yttrium nickel telluride (Y4NiTe3) (space group Cmmm) by r2SCAN+rVV10 → incompressibility 63 GPa